Simulation summary

[r²SCAN] orthorhombic FePdP (Pnma): site magnetic moment (max.) = 1.52 Bohr magnetons, saturation magnetisation μ_0M_s = 0.00 T, absolute value of the spin polarization at EF = 0.0 %, energy gain of the FM state over the most stable alternative spin configuration = -19 meV per magnetic atom
[r²SCAN] tetragonal Sr₅MnO₇ (P4/mmm): site magnetic moment (max.) = 2.38 Bohr magnetons, saturation magnetisation μ_0M_s = 0.00 T, energy gain of the FM state over the most stable alternative spin configuration = -93 meV per magnetic atom
[r²SCAN] orthorhombic LaWO₃ (Pnma): site magnetic moment (max.) = 1.10 Bohr magnetons, saturation magnetisation μ_0M_s = 0.00 T, energy gain of the FM state over the most stable alternative spin configuration = -342 meV per magnetic atom
[r²SCAN] hexagonal TaMnGe (P6̄2m): site magnetic moment (max.) = 3.01 Bohr magnetons, absolute value of the spin polarization at EF = 22 %
[r2SCAN+U] monoclinic MnReF₆ (C2/m): site magnetic moment (max.) = 4.26 Bohr magnetons, saturation magnetisation μ_0M_s = 0.19 T
[r2SCAN+rVV10] monoclinic CrP₂O₇ (C2): site magnetic moment (max.) = 1.73 Bohr magnetons, saturation magnetisation μ_0M_s = 0.22 T, absolute value of the spin polarization at EF = 100 %, energy gain of the FM state over the most stable alternative spin configuration = 9.6 meV per magnetic atom
[PBE] tetragonal Fe₆Rh₉Sn₅ (I4̄): site magnetic moment (max.) = 3.13 Bohr magnetons, saturation magnetisation μ_0M_s = 0.79 T, absolute value of the spin polarization at EF = 31 %, energy gain of the FM state over the most stable alternative spin configuration = 62 meV per magnetic atom
[r2SCAN+U] BaMoF6 (Fm-3m) (remark: the magnetic order is undecided): site magnetic moment (max.) = 1.10 Bohr magnetons, saturation magnetisation μ_0M_s = 0.00 T, energy gain of the FM state over the most stable alternative spin configuration = 0.0 meV per magnetic atom
[r2SCAN+rVV10] Mn₂CrO₄ spinel (Fd3̄m): site magnetic moment (max.) = 4.01 Bohr magnetons, saturation magnetisation μ_0M_s = 0.00 T [experiment: Mn2CrO4 (spinel): saturation moment per atom 0.154 μB]
[r²SCAN] orthorhombic Na₃V₄O₈ (Pmm2): site magnetic moment (max.) = 1.34 Bohr magnetons, saturation magnetisation μ_0M_s = 0.50 T, absolute value of the spin polarization at EF = 100 %, energy gain of the FM state over the most stable alternative spin configuration = 0.0 meV per magnetic atom
[r2SCAN+U] orthorhombic Pb₃VO₅ (Cmcm) (remark: the magnetic order is undecided): site magnetic moment (max.) = 0.73 Bohr magnetons, saturation magnetisation μ_0M_s = 0.08 T, energy gain of the FM state over the most stable alternative spin configuration = 0.0 meV per magnetic atom
[r2SCAN+rVV10] RbFeZnAs2 (I-4m2): site magnetic moment (max.) = 3.25 Bohr magnetons, saturation magnetisation μ_0M_s = 0.00 T, energy gain of the FM state over the most stable alternative spin configuration = -391 meV per magnetic atom